DFT results

According to r2SCAN+D3(BJ)-ATM, substitutional P on the S site in Mg2CuGaS4 in I-42m (1 in 16) has a calculated largest energy gap near the Fermi level of 1.738 eV and a calculated HOMO-LUMO energy gap ΔEHL of 0.000 eV. According to LDA, substitutional Cl on the S site (site 3 of 3) in Hg6S5Te in C2 (1 in 15) (remark: doubtful: it includes the strain energy of another functional's geometry) has a substitution energy E_sub of -0.71 eV.